Computed values

With PBEsol, we obtain for YHf₃N₄ (#166) a ΔE_f of -1.9 eV/atom.